{"formula": "Na(110) on top of HfO2(111) (baddeleyite structure)", "xc": "r2SCAN+rVV10", "remark": "this method failed a lab check: a work of adhesion's change between two substrates", "interfacial work of separation [J/m²]": 0.64, "work of adhesion W_ad (at most 2γ_metal) [J/m²]": 0.53, "Young contact angle θ_Y [°]": 0}
{"formula": "TiIr3(100)/LaSe(100)", "xc": "r2SCAN+rVV10", "interfacial work of separation [J/m²]": 2.86, "shortest nearest-neighbour distance across the interface [Å]": 2.68, "work function difference (TiIr3 minus LaSe) [eV]": 2.80}
{"formula": "Co(0001) on top of BaO(110) (rock salt structure)", "xc": "r2SCAN+rVV10", "remark": "this method failed a lab check: a work of adhesion's change between two substrates", "interfacial work of separation [J/m²]": 1.24, "work of adhesion W_ad (at most 2γ_metal) [J/m²]": 1.24, "Young contact angle θ_Y [°]": 121}
{"formula": "P63/m Nb3S4(10-10) on I-42d AgAlS2(101)", "xc": "r2SCAN+rVV10", "remark": "this method failed a lab check: work of separation", "interfacial work of separation [J/m²]": 1.08}